First-principles data

Q: What does AMSET without the carriers' screening of phonons (r²SCAN's bands fitted to HSE06's, with spin-orbit coupling) give for Sr3CeS7 (#44)?
A: The mobility of electrons at 300 K by AMSET is 1 cm²/(V s), the peak power factor with electrons at 300 K by AMSET is 1.4 μW/(cm K²), the Seebeck coefficient with 10¹⁹ electrons per cm³ at 300 K by AMSET is -496 μV/K, the peak figure of merit with electrons at 300 K for an assumed lattice is 0.04, the mobility of electrons at 300 K by AMSET along the second-best axis is 0.0 cm²/(V s) and the rate at which polar phonons scatter electrons in the pure crystal at 300 K is 212.8 per ps.

Q: What does AMSET without the carriers' screening of phonons (r²SCAN's bands fitted to HSE06's, with spin-orbit coupling) give for Tl3AgTe2 (#14)?
A: The mobility of electrons at 300 K by AMSET is 276 cm²/(V s), the peak power factor with electrons at 300 K by AMSET is 18.9 μW/(cm K²), the Seebeck coefficient with 10¹⁹ electrons per cm³ at 300 K by AMSET is -146 μV/K, the peak figure of merit with electrons at 300 K for an assumed lattice is 0.26, the mobility of electrons at 300 K by AMSET along the second-best axis is 275 cm²/(V s) and the rate at which polar phonons scatter electrons in the pure crystal at 300 K is 36.2 per ps.

Task: estimate the AMSET without the carriers' screening of phonons (r²SCAN's bands fitted to HSE06's, with spin-orbit coupling) result for ordered MoTe0.5Se1.5 (#156).
Answer: mobility of electrons at 300 K by AMSET 308 cm²/(V s), peak power factor with electrons at 300 K by AMSET 32.5 μW/(cm K²), Seebeck coefficient with 10¹⁹ electrons per cm³ at 300 K by AMSET -332 μV/K, peak figure of merit with electrons at 300 K for an assumed lattice 0.57, mobility of electrons at 300 K by AMSET along the second-best axis 458 cm²/(V s) and rate at which polar phonons scatter electrons in the pure crystal at 300 K 3.9 per ps

Q: What does AMSET without the carriers' screening of phonons (r²SCAN's bands fitted to HSE06's, with spin-orbit coupling) give for kesterite-type Cu2ZnGeS4?
A: The mobility of electrons at 300 K by AMSET is 525 cm²/(V s), the peak power factor with electrons at 300 K by AMSET is 5.9 μW/(cm K²), the Seebeck coefficient with 10¹⁹ electrons per cm³ at 300 K by AMSET is -139 μV/K, the peak figure of merit with electrons at 300 K for an assumed lattice is 0.14, the mobility of electrons at 300 K by AMSET along the second-best axis is 520 cm²/(V s) and the rate at which polar phonons scatter electrons in the pure crystal at 300 K is 12.3 per ps.

Q: What does AMSET in r²SCAN with spin-orbit coupling give for rock-salt BaO (Fm-3m) (temperature: 300, carriers: electrons, doping: 19)?
A: The mobility of electrons at 300 K by AMSET is 27 cm²/(V s), the Seebeck coefficient with 10¹⁹ electrons per cm³ at 300 K by AMSET is -253 μV/K and the peak power factor with electrons at 300 K by AMSET is 17.8 μW/(cm K²).
In the lab, BaO (Fm-3m) shows an electron mobility of 5 cm²/(V s) (298 K).

Q: What does AMSET without the carriers' screening of phonons (r²SCAN's bands fitted to HSE06's, with spin-orbit coupling) give for Föppl-structure Li2O2?
A: The mobility of electrons at 300 K by AMSET is 26 cm²/(V s), the peak power factor with electrons at 300 K by AMSET is 2.0 μW/(cm K²), the Seebeck coefficient with 10¹⁹ electrons per cm³ at 300 K by AMSET is -281 μV/K, the peak figure of merit with electrons at 300 K for an assumed lattice is 0.06, the mobility of electrons at 300 K by AMSET along the second-best axis is 9 cm²/(V s) and the rate at which polar phonons scatter electrons in the pure crystal at 300 K is 68.5 per ps.

Q: What does AMSET (r²SCAN's bands fitted to HSE06's, with spin-orbit coupling) give for CdAlBiTe (#29) (temperature: 300, bands: hse06, carriers: electrons, doping: 19)?
A: The mobility of electrons at 300 K by AMSET is 3983 cm²/(V s), the mobility of electrons at 300 K by AMSET along the second-best axis is 3874 cm²/(V s), the share of polar phonons in the pure crystal's scattering of electrons at 300 K is 97 %, the rate at which polar phonons scatter electrons in the pure crystal at 300 K is 8.6 per ps, the mobility with 10¹⁹ electrons per cm³ at 300 K by AMSET is 1522 cm²/(V s) and the conductivity with 10¹⁹ electrons per cm³ at 300 K by AMSET is 2438 S/cm.

Q: What does AMSET in r²SCAN give for NaSrP (#189) (temperature: 300, carriers: electrons, doping: 19)?
A: The mobility of electrons at 300 K by AMSET is 63 cm²/(V s), the Seebeck coefficient with 10¹⁹ electrons per cm³ at 300 K by AMSET is -182 μV/K and the peak power factor with electrons at 300 K by AMSET is 6.7 μW/(cm K²).

Task: estimate the AMSET without the carriers' screening of phonons (r²SCAN's bands fitted to HSE06's, with spin-orbit coupling) result for stannite Cu2CdSiTe4 (I-42m).
Answer: mobility of electrons at 300 K by AMSET 410 cm²/(V s), peak power factor with electrons at 300 K by AMSET 16.6 μW/(cm K²), Seebeck coefficient with 10¹⁹ electrons per cm³ at 300 K by AMSET -209 μV/K, peak figure of merit with electrons at 300 K for an assumed lattice 0.39, mobility of electrons at 300 K by AMSET along the second-best axis 433 cm²/(V s) and rate at which polar phonons scatter electrons in the pure crystal at 300 K 15.0 per ps

Task: estimate the AMSET (r²SCAN's bands fitted to HSE06's, with spin-orbit coupling) result for Cd3BeTe4 (#121) (temperature: 300, bands: hse06, carriers: electrons, doping: 19).
Answer: mobility of electrons at 300 K by AMSET 416 cm²/(V s), mobility of electrons at 300 K by AMSET along the second-best axis 424 cm²/(V s), share of polar phonons in the pure crystal's scattering of electrons at 300 K 97 %, rate at which polar phonons scatter electrons in the pure crystal at 300 K 29.9 per ps, mobility with 10¹⁹ electrons per cm³ at 300 K by AMSET 430 cm²/(V s) and conductivity with 10¹⁹ electrons per cm³ at 300 K by AMSET 689 S/cm

Task: estimate the AMSET without the carriers' screening of phonons (r²SCAN's bands fitted to HSE06's, with spin-orbit coupling) result for AgInTeSe (#24) (temperature: 300, bands: hse06, carriers: electrons, doping: 19).
Answer: mobility of electrons at 300 K by AMSET 994 cm²/(V s), mobility of electrons at 300 K by AMSET along the second-best axis 997 cm²/(V s), share of polar phonons in the pure crystal's scattering of electrons at 300 K 95 %, rate at which polar phonons scatter electrons in the pure crystal at 300 K 17.1 per ps, mobility with 10¹⁹ electrons per cm³ at 300 K by AMSET 425 cm²/(V s) and conductivity with 10¹⁹ electrons per cm³ at 300 K by AMSET 682 S/cm

Q: What does AMSET without the carriers' screening of phonons (r²SCAN's bands fitted to HSE06's, with spin-orbit coupling) give for chalcopyrite BeSnAs2?
A: The mobility of electrons at 300 K by AMSET is 409 cm²/(V s), the peak power factor with electrons at 300 K by AMSET is 20.8 μW/(cm K²), the Seebeck coefficient with 10¹⁹ electrons per cm³ at 300 K by AMSET is -252 μV/K, the peak figure of merit with electrons at 300 K for an assumed lattice is 0.49, the mobility of electrons at 300 K by AMSET along the second-best axis is 569 cm²/(V s) and the rate at which polar phonons scatter electrons in the pure crystal at 300 K is 12.7 per ps.